compound & space group & method & formation energy [eV atom⁻¹] \\
\hline
GaAl2BAs4 & P3m1 & r²SCAN-L & -0.26 \\